First-principles data

HISS run on near-interface Si dangling bond (back bonds: 2 Si, 1 O) in HfSiO₄ on Si(001), 0.7 Å into the Si from interface 1, the upper (001) face of Si against HfSiO4, total charge +1, reaction: Si-H + H on an anion → bare Si + H2 (remark: one path at one site in one model; the same calculation in HSE06 missed its lab check) finished: E_TS − [E(DB⁰) + E(H₂, gas) + E(h⁺ at Si VBM)] = -0.35 eV, product-state energy referenced to the neutral dangling bond alone, gaseous H₂ and a hole at the valence band edge of Si = -0.46 eV